DFT results

BiSbTe3 in P2/m, Gd on Sb's site, an ordered alloy by HSE06 => nearest-neighbour distance d_NN of Gd (neighbour: Te), charge 0 3.11 Å, distance of the Gd atom from the lattice site, charge 0 0.10 Å